DFT results

According to hybrid DFT (HSE06), BiIn4Ni4Sb3 in P-43m, #215 has a calculated band-gap energy of 0.0 eV.